{"compound": "monoclinic Ce2NI3", "space_group": "C2/m", "method": "r2SCAN+rVV10 shifted to the HSE06 gap", "refractive index at 589 nm (at 13° from b)": 2.04, "refractive index at 589 nm (at 18° from a)": 2.22, "refractive index at 589 nm (at 43° from c)": 2.36}
{"compound": "trigonal BiI3 (bismuth iodide)", "space_group": "P-31m", "method": "r2SCAN shifted to the HSE06 gap with spin–orbit coupling", "refractive index at 589 nm (across c)": 3.85, "refractive index at 589 nm (along c)": 3.51, "experiment": "BiI3 (R-3): refractive index 2.48 (single crystal, in the basal plane), refractive index 2.26 (single crystal, along c)"}